DFT results

r2SCAN gives AsRh4Sn3 [#6] an elastic stiffness constant C46 of -4.1 GPa.
r2SCAN+rVV10 predicts that CdCl3H3O [#62] has an elastic stiffness constant C44 of 7.0 GPa, an elastic stiffness constant C55 of 3.9 GPa and an elastic stiffness constant C66 of 11.6 GPa.
r2SCAN gives Ge3Na2P3 [#12] an elastic stiffness constant C44 of 18.5 GPa, an elastic stiffness constant C55 of 21.4 GPa, an elastic stiffness constant C66 of 21.0 GPa, an elastic stiffness constant C15 of 2.7 GPa, an elastic stiffness constant C25 of 6.7 GPa and an elastic stiffness constant C35 of 10.9 GPa.
r2SCAN predicts that GaInO3 [#148] has an elastic stiffness constant C11 of 345 GPa, an elastic stiffness constant C12 of 169 GPa, an elastic stiffness constant C13 of 126 GPa, an elastic stiffness constant C33 of 296 GPa, an elastic stiffness constant C44 of 73.8 GPa and an elastic stiffness constant C14 of 11.9 GPa.
r2SCAN+rVV10 gives C22H32N2NiO10 [#1] an elastic stiffness constant C24 of 3.3 GPa, an elastic stiffness constant C25 of -1.6 GPa, an elastic stiffness constant C26 of -5.1 GPa, an elastic stiffness constant C34 of -4.2 GPa, an elastic stiffness constant C35 of -6.7 GPa and an elastic stiffness constant C36 of -0.1 GPa.
r2SCAN gives Nb2Ru3Al [P4/mmm] an elastic stiffness constant C11 of 340 GPa, an elastic stiffness constant C12 of 199 GPa, an elastic stiffness constant C13 of 178 GPa, an elastic stiffness constant C33 of 378 GPa, an elastic stiffness constant C44 of 93.1 GPa and an elastic stiffness constant C66 of 113 GPa.
r2SCAN+rVV10 gives C12H32N2O20P4Sn6 [#2] an elastic stiffness constant C44 of 18.6 GPa, an elastic stiffness constant C55 of 14.4 GPa, an elastic stiffness constant C66 of 19.1 GPa, an elastic stiffness constant C14 of 3.9 GPa, an elastic stiffness constant C15 of -0.3 GPa and an elastic stiffness constant C16 of -1.4 GPa.
r2SCAN predicts that GeZr [#63] has an elastic stiffness constant C44 of 45.3 GPa, an elastic stiffness constant C55 of 138 GPa and an elastic stiffness constant C66 of 61.9 GPa.
r2SCAN+U gives AgCoO6Te [#9] an elastic stiffness constant C46 of 2.9 GPa.
r2SCAN gives FeGe4La2 [#38] an elastic stiffness constant C44 of 47.6 GPa, an elastic stiffness constant C55 of 55.5 GPa and an elastic stiffness constant C66 of 45.9 GPa.
r2SCAN predicts that HoRuB4 [Pbam] has an elastic stiffness constant C11 of 511 GPa, an elastic stiffness constant C12 of 105 GPa, an elastic stiffness constant C13 of 113 GPa, an elastic stiffness constant C22 of 508 GPa, an elastic stiffness constant C23 of 116 GPa and an elastic stiffness constant C33 of 443 GPa.
r2SCAN+U predicts that Rb2Co(SeO4)2·6H2O [P21/c] has an elastic stiffness constant C46 of 0.2 GPa.
r2SCAN+U predicts that IrV3O9 [C2/c] has an elastic stiffness constant C11 of 66.6 GPa, an elastic stiffness constant C12 of 37.6 GPa, an elastic stiffness constant C13 of 21.3 GPa, an elastic stiffness constant C22 of 101 GPa, an elastic stiffness constant C23 of 41.8 GPa and an elastic stiffness constant C33 of 73.8 GPa.
r2SCAN+rVV10 gives C13H13AgN4O3S [#2] an elastic stiffness constant C24 of 0.8 GPa, an elastic stiffness constant C25 of 4.8 GPa, an elastic stiffness constant C26 of 2.8 GPa, an elastic stiffness constant C34 of -1.6 GPa, an elastic stiffness constant C35 of 12.7 GPa and an elastic stiffness constant C36 of 0.0 GPa.
r2SCAN+rVV10 gives C6H7CdI2NO [#2] an elastic stiffness constant C45 of -0.3 GPa, an elastic stiffness constant C46 of -0.2 GPa and an elastic stiffness constant C56 of 0.3 GPa.
r2SCAN gives BaCo2Ge2 [Fddd] an elastic stiffness constant C44 of 31.4 GPa, an elastic stiffness constant C55 of 49.3 GPa and an elastic stiffness constant C66 of 24.5 GPa.
r2SCAN predicts that AuSn2Sr [#11] has an elastic stiffness constant C46 of 5.1 GPa.
r2SCAN+rVV10 gives In2Te3 [#44] an elastic stiffness constant C44 of 18.6 GPa, an elastic stiffness constant C55 of 19.1 GPa and an elastic stiffness constant C66 of 6.6 GPa.
r2SCAN gives AlCu [#12] an elastic stiffness constant C46 of -6.9 GPa.
r2SCAN gives La4Ti3O8S4 [C2] an elastic stiffness constant C11 of 129 GPa, an elastic stiffness constant C12 of 60.9 GPa, an elastic stiffness constant C13 of 77.4 GPa, an elastic stiffness constant C22 of 138 GPa, an elastic stiffness constant C23 of 77.5 GPa and an elastic stiffness constant C33 of 193 GPa.
r2SCAN predicts that V6Cr5Fe [Immm] has an elastic stiffness constant C44 of 45.0 GPa, an elastic stiffness constant C55 of 106 GPa and an elastic stiffness constant C66 of 42.4 GPa.
r2SCAN predicts that HfNi3 [#166] has an elastic stiffness constant C11 of 330 GPa, an elastic stiffness constant C12 of 135 GPa, an elastic stiffness constant C13 of 129 GPa, an elastic stiffness constant C33 of 360 GPa, an elastic stiffness constant C44 of 79.4 GPa and an elastic stiffness constant C14 of -7.6 GPa.
r2SCAN gives LiNb10O18 [#14] an elastic stiffness constant C44 of 110 GPa, an elastic stiffness constant C55 of 94.0 GPa, an elastic stiffness constant C66 of 114 GPa, an elastic stiffness constant C15 of -1.8 GPa, an elastic stiffness constant C25 of -2.0 GPa and an elastic stiffness constant C35 of 5.5 GPa.
r2SCAN+rVV10 gives rock-salt HoPo an elastic stiffness constant C11 of 161 GPa, an elastic stiffness constant C12 of 14.4 GPa and an elastic stiffness constant C44 of 0.4 GPa.